GGA-PBEsol predicts that randomly placed Pt atoms on Cu sites in CuAl2 in #140 (concentration 36% on the copper sublattice, 11.9 per 100 sites overall) has a typical Pt–Pt nearest-neighbor distance of 3.75 Å, a typical nearest-neighbor distance from Pt to Cu of 2.49 Å, a typical nearest-neighbor distance from Pt to Al of 2.57 Å, a typical Cu–Cu nearest-neighbor distance of 2.39 Å, a typical nearest-neighbor distance from Cu to Al of 2.54 Å and a typical Al–Al nearest-neighbor distance of 2.70 Å.
GGA-PBEsol gives randomly placed Pt atoms on Al sites in PtAl2 in #225 (concentration 9% on the aluminum sublattice, 5.8 per 100 sites overall) a typical Pt–Pt nearest-neighbor distance of 2.69 Å, a typical nearest-neighbor distance from Pt to Al of 2.53 Å and a typical Al–Al nearest-neighbor distance of 2.91 Å.